C₅H₅ClN₂ in P2₁/c, no. 14; r²SCAN+rVV10; conduction-band density-of-states effective mass: 14 mₑ; effective density of states in the conduction band at room temperature: 1.3e+21 cm^-3; ΔE to next CB: 0.00 eV; m_h*: 4.5 mₑ; density-of-states mass m_d* for holes: 6.9 mₑ; valence-band effective DOS at room temperature: 4.6e+20 cm^-3
Ba₂DyUO₆ in I4/m, no. 87; r²SCAN+U; conduction-band density-of-states effective mass: 6.5 mₑ; effective density of states in the conduction band at room temperature: 4.1e+20 cm^-3; CB1–CB2 separation within the CBM spin channel: 0.04 eV; density-of-states mass m_d* for holes: 35 mₑ; valence-band effective DOS at room temperature: 5.3e+21 cm^-3; E(VB) − E(VB−1) in the spin channel of the valence-band maximum: 1.34 eV
RbSnS₄ in P2₁/c, no. 14; r²SCAN+rVV10; conduction-band density-of-states effective mass: 2.7 mₑ; effective density of states in the conduction band at room temperature: 1.1e+20 cm^-3; ΔE to next CB: 0.00 eV; m_h*: 1.5 mₑ; density-of-states mass m_d* for holes: 1.7 mₑ; valence-band effective DOS at room temperature: 5.4e+19 cm^-3
C₁₈H₂₀Cl₆N₂Si₂ in P-1, no. 2; r²SCAN+rVV10; conduction-band density-of-states effective mass: 3.4 mₑ; effective density of states in the conduction band at room temperature: 1.6e+20 cm^-3; ΔE to next CB: 0.12 eV; density-of-states mass m_d* for holes: 17 mₑ; valence-band effective DOS at room temperature: 1.8e+21 cm^-3; energy separation between the two highest valence bands: 1.06 eV
C₁₂H₁₂Cl₂N₂O₄S in P-1, no. 2; r²SCAN+rVV10; conduction-band density-of-states effective mass: 6.1 mₑ; effective density of states in the conduction band at room temperature: 3.7e+20 cm^-3; ΔE to next CB: 0.01 eV; m_h*: 4.3 mₑ; density-of-states mass m_d* for holes: 5.4 mₑ; valence-band effective DOS at room temperature: 3.1e+20 cm^-3
ilmenite NaBiO₃; r²SCAN; conduction-band density-of-states effective mass: 0.40 mₑ; effective density of states in the conduction band at room temperature: 6.4e+18 cm^-3; ΔE to next CB: 2.36 eV; m_h*: 12 mₑ; density-of-states mass m_d* for holes: 25 mₑ; valence-band effective DOS at room temperature: 3.2e+21 cm^-3
Li₃YAc₂Se₆ in C2/m, no. 12; r²SCAN+rVV10; conduction-band density-of-states effective mass: 1.0 mₑ; effective density of states in the conduction band at room temperature: 2.7e+19 cm^-3; ΔE to next CB: 0.15 eV; m_h*: 0.70 mₑ; density-of-states mass m_d* for holes: 1.9 mₑ; valence-band effective DOS at room temperature: 6.7e+19 cm^-3
Ge in Pbcm, no. 57; r²SCAN; conduction-band density-of-states effective mass: 0.22 mₑ; effective density of states in the conduction band at room temperature: 2.7e+18 cm^-3; ΔE to next CB: 0.66 eV; m_h*: 0.31 mₑ; density-of-states mass m_d* for holes: 0.75 mₑ; valence-band effective DOS at room temperature: 1.6e+19 cm^-3; vs experimental value: Ge (phase not stated): hole mass 0.34 m_e (20 to 300 K, average hole mass from electrical measurements)
Rb₃MoN₃ in Cmcm, no. 63; r²SCAN; conduction-band density-of-states effective mass: 1.0 mₑ; effective density of states in the conduction band at room temperature: 2.6e+19 cm^-3; ΔE to next CB: 1.01 eV; m_h*: 6.5 mₑ; density-of-states mass m_d* for holes: 11 mₑ; valence-band effective DOS at room temperature: 9.2e+20 cm^-3
Tl2VBr4Cl2 in C2/m; r²SCAN+U+rVV10; conduction-band density-of-states effective mass: 7.6 mₑ; effective density of states in the conduction band at room temperature: 5.2e+20 cm^-3; CB1–CB2 separation within the CBM spin channel: 0.03 eV; m_h*: 2.5 mₑ; density-of-states mass m_d* for holes: 3.9 mₑ; valence-band effective DOS at room temperature: 1.9e+20 cm^-3
Ac₂SiCl₂ in P-3m1, no. 164; r²SCAN+rVV10; conduction-band density-of-states effective mass: 1.0 mₑ; effective density of states in the conduction band at room temperature: 2.5e+19 cm^-3; ΔE to next CB: 2.12 eV; m_h*: 1.8 mₑ; density-of-states mass m_d* for holes: 7.2 mₑ; valence-band effective DOS at room temperature: 4.8e+20 cm^-3
LiCaMoO₄Cl in P2₁/m, no. 11; r²SCAN; conduction-band density-of-states effective mass: 6.5 mₑ; effective density of states in the conduction band at room temperature: 4.2e+20 cm^-3; ΔE to next CB: 0.08 eV; m_h*: 12 mₑ; density-of-states mass m_d* for holes: 9.8 mₑ; valence-band effective DOS at room temperature: 7.7e+20 cm^-3
KSb₄F₁₃ in I4/m, no. 87; r²SCAN+rVV10; conduction-band density-of-states effective mass: 2.7 mₑ; effective density of states in the conduction band at room temperature: 1.1e+20 cm^-3; ΔE to next CB: 0.32 eV; m_h*: 6.8 mₑ; density-of-states mass m_d* for holes: 8.0 mₑ; valence-band effective DOS at room temperature: 5.7e+20 cm^-3
Eu2H2BrCl in P4mm; r²SCAN; conduction-band density-of-states effective mass: 0.43 mₑ; effective density of states in the conduction band at room temperature: 7.1e+18 cm^-3; CB1–CB2 separation within the CBM spin channel: 1.03 eV; E_CBM(opposite spin) − E_CBM: 0.48 eV; density-of-states mass m_d* for holes: 48 mₑ; valence-band effective DOS at room temperature: 8.5e+21 cm^-3
(C₆H₁₀N₂)Cl₂ in P-1, no. 2; r²SCAN+rVV10; conduction-band density-of-states effective mass: 4.6 mₑ; effective density of states in the conduction band at room temperature: 2.5e+20 cm^-3; ΔE to next CB: 0.17 eV; m_h*: 2.1 mₑ; density-of-states mass m_d* for holes: 3.0 mₑ; valence-band effective DOS at room temperature: 1.3e+20 cm^-3
Ba₄HfO₆ in R-3c, no. 167; r²SCAN; conduction-band density-of-states effective mass: 3.3 mₑ; effective density of states in the conduction band at room temperature: 1.5e+20 cm^-3; ΔE to next CB: 0.28 eV; m_h*: 1.5 mₑ; density-of-states mass m_d* for holes: 1.6 mₑ; valence-band effective DOS at room temperature: 5.1e+19 cm^-3